Simulation summary

- ZnSiAsP(0 1 0) (Cc, monoclinic), top layer SiP, then ZnAs: r2SCAN empty surface states below conduction bottom 0.58 eV, tensile surface stress averaged over directions 0.8 N/m
- Sr3AsN (Pnma), (100) surface, ending in 2 Sr over As: r²SCAN+rVV10 (remark: The ionisation energy lies outside the usual range, so it may be wrong) empty surface states below conduction bottom 0.87 eV, tensile surface stress averaged over directions 0.8 N/m
- alpha-ZnP$_{2}$(1 0 1), top layer Zn (out of ZnP), then P (out of ZnP) and P: r2SCAN empty surface states below conduction bottom 0.75 eV, tensile surface stress averaged over directions 0.5 N/m
- anti-K2NiF4-type Ca$_{4}$As$_{2}$O(1 0 1), top layer half a plane of CaO, then Ca: r2SCAN empty surface states below conduction bottom 0.14 eV, tensile surface stress averaged over directions 0.2 N/m